Simulation summary

formula, symmetry, theory, density of states within about 0.2 eV of the Fermi level [states/eV per atom]
Lu6Te2S, C2/m, r²SCAN, 1.026